Calculated properties

When the short-circuited TiN(111)/Pca2_1-Hf0.5Zr0.5O2(001)/TiN(111) heterostructure with each electrode terminated by its Ti plane (8 cation planes thick, ordered alloy, rock-salt TiN strained to fit the film, abrupt single-domain model, polarization counted from cubic fluorite, with 1 O added for each outermost cation at its top interface, polarized toward the top interface) is calculated with r²SCAN+rVV10 (remark: not checked against measurements; the reference film became distorted at an interface; includes any change in the interface's reconstruction), the energy relative to the stoichiometric interface (O2 reference at 0 K, uncorrected) is -5.39 eV per O added.

We ran LDA on r²SCAN+rVV10 geometries on a shorted capacitor of polar (Pca21) Hf0.5Zr0.5O2 (111) between Ru(0001) electrodes (6 cation planes thick, ordered alloy, hcp Ru strained to fit the film, abrupt single-domain model, polarization counted from cubic fluorite, with 1/4 O added for each outermost cation at its top interface, polarized toward the top interface) (remark: not checked against measurements; includes any change in the interface's reconstruction) and found that its energy relative to the stoichiometric interface (O2 reference at 0 K, uncorrected) is -3.57 eV per O added.